DFT results

When a sheet of Bi2OSe2 is calculated with r²SCAN, the conduction band minimum below the vacuum level is 4.1 eV.

We ran GGA-PBE on a sheet of AuCuO4F2 and found that its conduction band minimum below the vacuum level is 5.9 eV.